## B19 TiPt, point defect Zn(Pt), 1 out of 16
r2SCAN results
remark: doubtful: it includes the strain energy of another functional's geometry
substitution energy: 1.39 eV

## ordered Sn0.25Si0.25Ge0.5 (space group #156), point defect In(Sn) (site 3 of 3), 1 out of 9
r2SCAN results
remark: doubtful: it includes the strain energy of another functional's geometry
substitution energy: 0.16 eV

## fluorite-type SrCl2, point defect Lu(Sr), 1 out of 16
PBEsol results
substitution energy: 3.36 eV

## B2 NiAl, point defect In(Al), 1 out of 16
PBE results
substitution energy: 1.60 eV

## hexagonal LiO (space group P63/mmc), S substituting for O, 1 in 16
PBE+D3(BJ) results
substitution energy: 1.66 eV

## As3 Hf1 Se1 Zr1 (space group #35), point defect P(As) (5-fold site), ε_biaxial = +3%, strain plane (110) in the ordered-cell basis, doping level 1/12
r2SCAN results
remark: doubtful: it includes the strain energy of another functional's geometry
substitution energy: 0.00 eV

## cubic SrTiO3, point defect Cl(O), 1 out of 24
PBEsol results
remark: doubtful
substitution energy: 3.86 eV

## As1 Ga1 In2 Sb2 (space group #156), point defect Al(In) (next to 3 As and 1 Sb), 1 out of 8
PET-OMat-S (machine-learned potential) results
substitution energy: -0.12 eV

## O4 P1 Sb1 (space group #11), point defect Ge(P), 1 out of 4
MACE-MPA-0+D3(BJ) (machine-learned potential) results
substitution energy: 3.34 eV

## ordered Ge0.0625Si0.9375 (space group #38), point defect B(Si) (site 4 of 8), 1 out of 30
PBEsol results
remark: doubtful
substitution energy: 0.75 eV

## Ge1 S1 Se1 (space group #156), point defect As(Se), 1 out of 9
PBE+D3(BJ) results
substitution energy: 1.14 eV

## CSi9 (space group I-4m2), P substituting for Si (site 1 of 5), 1 in 45
PBE results
substitution energy: -0.03 eV

## rock-salt SnP, point defect Ni(P), 1 out of 16
PBE results
remark: doubtful: it includes the strain energy of another functional's geometry
substitution energy: 0.38 eV

## Hf2 N4 Ti1 Zr1 (space group #47), point defect C(N) (next to 4 Hf and 2 Ti), 1 out of 16
PBEsol results
substitution energy: 1.60 eV

## TaNbMo2Al12 (space group Pmmm), V substituting for Mo, 1 in 4
rev-vdW-DF2 results
remark: doubtful: it includes the strain energy of another functional's geometry
substitution energy: -0.28 eV

## TaSiC2 (space group P63mc), P substituting for C (next to 4 Ta), 1 in 24
PBE results
substitution energy: 0.57 eV

## As1 B1, point defect C(As) in a sheet, 1 out of 16
PBE results
remark: doubtful: it includes the strain energy of another functional's geometry
substitution energy: 0.43 eV

## C1 Si6 Sn1 (space group #1), point defect Mg(Sn), 1 out of 4
r2SCAN results
remark: doubtful: it includes the strain energy of another functional's geometry
substitution energy: -0.16 eV

## Ge3 N8 Si2 Zr1 (space group #44), point defect Ga(Ge) (6-fold site), 1 out of 6
PET-OMat-S (machine-learned potential) results
substitution energy: 0.69 eV

## Nb1 S2 Se2 W1 (space group #8), point defect Sb(S) (next to 2 Nb and 1 W), 1 out of 12
r²SCAN+D3(BJ) results
remark: doubtful: it includes the strain energy of another functional's geometry
substitution energy: 2.75 eV

## SrPdZnSi2 (space group I-4m2), Au substituting for Zn, 1 in 5
PET-OMAD-S (machine-learned potential) results
substitution energy: -0.38 eV

## B2 ScRu (space group Pm-3m), Ta substituting for Sc, 1 in 16
MACE-MPA-0 (machine-learned potential) results
substitution energy: -1.02 eV

## C3 Nb2 Ta1 (space group #164), point defect W(Nb), 1 out of 8
optB88-vdW results
remark: doubtful: it includes the strain energy of another functional's geometry
substitution energy: 1.65 eV

## Ge1 Si1 W1 (space group #63), point defect As(Si), 1 out of 12
PBEsol results
remark: doubtful: it includes the strain energy of another functional's geometry
substitution energy: 0.98 eV